{"compound": "alpha-cristobalite SiO2 (101) surface carrying 4.9 × 10¹⁴ single silanols/cm²", "system": "band of the bend of OH bonded to Si (mixed with the Si-O stretch of OH bonded to Si; 3 modes per cell) at the reacting site after the step O-HfCl3* + O → O-HfOCl2* + Cl (earlier: HfCl4 binds at O-H and loses Cl as HCl), cell area 1.6 nm²", "method": "r2SCAN+rVV10", "remark": "such values missed their lab check in r2SCAN+rVV10; the product may have lower forms", "intensity-weighted ⟨ν̃_harm⟩ [cm^-1]": 911}